Q: What does GGA-PBE give for a CrB-type SrSi(100) slab (7.2 Å film)?
A: The DOS near EF (about ±0.2 eV) is 0.766 states/eV per atom.

Q: What does GGA-PBEsol give for a Sb₂POCl(100) slab (space group No. 129) (7.8 Å film)?
A: The ionization potential is 4.78 eV.

Q: What does GGA-PBE give for a substitutional As impurity at the S site (As_S) (next to 3 Ti) in ordered Zr₀.₅Ti₀.₅SSe (space group No. 156) (1 in 8) (remark: doubtful: it includes the strain energy of another functional's geometry)?
A: The ΔE_sub is 1.85 eV.

Q: What does GGA-PBEsol give for a LaAsO₃(001) slab (space group No. 11) (6.1 Å film) (remark: doubtful: it includes the strain energy of another functional's geometry)?
A: The surface energy is 0.51 J m⁻².

Q: What does HSE03 give for a two-dimensional crystal of ordered Zr₀.₇₅Ti₀.₂₅Se₂ (space group No. 25) (1 layer) (remark: doubtful)?
A: The CBM depth below vacuum is 5.13 eV.

Q: What does HSEsol give for a substitutional Mn impurity at the Zn site (Mn_Zn) in CuZnO₂ (space group No. 115) (1 in 8)?
A: The net spin magnetisation per cell is 7 Bohr magnetons and the maximum atom-resolved spin moment is 1.696 Bohr magnetons.

Q: What does MACE-MPA-0 (machine-learned potential) give for CdZnO2 (space group R3m)?
A: The atomic volume is 14.6 Å3/atom.

Task: estimate the DFT-LDA result for the (10-10) surface of Al2InGaO6 (space group P-3m1) (5.4 Å film).
Answer: nearest-neighbor distance averaged over all atoms 1.853 angstrom, slab thickness between the outermost nuclei 4.720 angstrom and shortest interatomic distance 1.710 angstrom